Computed values

DFT-PBEsol run on Sn2GePb5 (space group P3m1, no. 156) finished: volume = 37.1 Å³/atom
WC run on barium nickel tantalate (space group P-3m1, no. 164) finished: largest spin moment on one atom = 1.601 μB
SevenNet-l3i5 (machine-learned potential) run on TiSiN2O (space group Cc) finished: shear modulus (Hill average) = 42.53 GPa, Young's modulus (Hill average) = 113.7 GPa, Poisson's ratio (Hill average) = 0.337, longitudinal speed of sound in a polycrystal = 7.912 km/s, transverse speed of sound in a polycrystal = 3.923 km/s, elastic Debye temperature = 538.6 K
HSE06@PBE run on AlPN2 (space group C2/m, no. 12) finished: calculated smallest direct gap = 2.688 eV
DFT-PBEsol run on InGa3N4 (space group P-4m2), +2.4% biaxial strain in the (001) plane, other dimensions held finished: lowest optical phonon at the zone centre (negative if imaginary) = 109.5 cm⁻¹
DFT-PBE run on wolframite indium orthotantalate (space group P2/c, no. 13) finished: calculated smallest direct gap = 3.733 eV
DFT-PBE run on cubic perovskite caesium lead bromide finished: bulk modulus = 19 GPa [experiment: CsPbBr3 (Pnma): bulk modulus = 15.5 GPa]
DFT-PBEsol run on Sr2TiSnO6 (space group Fm-3m) finished: lattice constant a = 7.961 Å, density = 5.764 g/cm³, mean distance to the nearest neighbour = 2.126 Å
PBE+D3(BJ) run on HfSSe (space group P-3m1, no. 164) finished: calculated band gap = 0.15 eV
GFN1-xTB (tight binding) run on SnSi5Ge6 (space group C2), -1% biaxial strain in the (010) plane finished: lowest optical phonon at the zone centre (negative if imaginary) = 53.32 cm⁻¹
DFT-PBE run on HfAu2 intermetallic (space group I4/mmm, no. 139) (remark: without LO-TO splitting) finished: highest zone-center phonon = 142 cm-1
AM05 run on Au3Ni3Sn2 (space group P-6m2) finished: density of states within about 0.2 eV of the Fermi level = 0.583 states/eV per atom